Calculated properties

Compound	Space group	Theory	Density [g/cm^3]	E_hull (compound itself excluded from the hull) [meV atom⁻¹]	Cohesive energy of the solid [eV per atom]	lab value
Na₂Nb₄O₁₁	R3̄c, rhombohedral	DFT-r2SCAN	4.81	8	6.29	Na2Nb4O11 (C2/c): density = 4.82 g/cm³ (X-ray density)